* rhombohedral Ce3Tb5N8 (No. 166): hybrid DFT (HSE06) (remark: 4f levels left out) calculated bandgap energy 0.00 eV
* hexagonal CaPtZn (No. 194): DFT (r2SCAN) absorptive part of the interband relative permittivity at 0.5 eV 8.4, absorptive part of the interband relative permittivity at 0.75 eV 22, absorptive part of the interband relative permittivity at 1 eV 16, absorptive part of the interband relative permittivity at 1.25 eV 8.2, absorptive part of the interband relative permittivity at 1.5 eV 10, absorptive part of the interband relative permittivity at 2 eV 17